Computed values

hafnium tungsten oxide (HfWO4) in Pc, No. 7, -2.25% biaxial strain in the (100) plane | DFT-PBE | atomic volume: 11 Å^3/atom
Cs2Se in P21/c | PET-OMAD-S (machine-learned potential) | atomic volume: 42 Å^3/atom
K2PbBr6 in P4/mnc | DFT-r2SCAN | atomic volume: 34 Å^3/atom
tungsten chromium silicide (WCrSi4) in Cmmm, No. 65 | DFT-PBEsol | atomic volume: 13 Å^3/atom